* Ba0.5Pb0.5ZrO3/Ba0.5Sr0.5ZrO3 heterostructure, pseudomorphic on PbZrO3(001): a dielectric-dependent hybrid + spin-orbit coupling (remark: this method failed a lab check: barrier for electrons) conduction band discontinuity ΔE_c (positive if higher in Ba0.5Sr0.5ZrO3) 0.325 eV
* Cd0.25Mg0.75S0.9375Se0.0625/Al0.0625Ga0.9375P0.875Sb0.125 heterostructure, pseudomorphic on Ge(110): HSE06 + spin-orbit coupling (remark: this method failed a lab check: barrier for electrons) conduction band discontinuity ΔE_c (positive if higher in Al0.0625Ga0.9375P0.875Sb0.125) 0.0246 eV